Simulation summary

r2SCAN+rVV10 gives a freestanding Hf₀.₅Zr₀.₅O₂ membrane with (100) faces and 6 cation layers, derived from the polar oIII polymorph (Pca2_1) (polar axis c, Hf and Zr in alternate planes, with 1 H2O taken up on each face per 26 Å² cell) (remark: not checked against measurements) a spacing between cation layers 1 and 2 (counted from the polarization's positive face) of 2.627 Å, a spacing between cation layers 2 and 3 (counted from the polarization's positive face) of 2.633 Å, a spacing between cation layers 3 and 4 (counted from the polarization's positive face) of 2.631 Å, a spacing between cation layers 4 and 5 (counted from the polarization's positive face) of 2.635 Å and a spacing between cation layers 5 and 6 (counted from the polarization's positive face) of 2.625 Å.